Task: estimate the r2SCAN + defect scattering theory result for an added S atom in CoSi2 (space group Fm-3m) (having taken the site of one Co, which it pushed off) (remark: not checked against measurements; less reliable, as a host atom has left its site; probably only metastable against splitting into two defects).
Answer: Δρ0/c in the dilute limit 21.3 μΩ cm per at.%